r2SCAN predicts that the (1 0 0) facet of yttrium germanide Y$_{2}$Ge$_{5}$ (space group Pmmn) (5.8 Å thick film) has a surface energy of 1.11 J/m².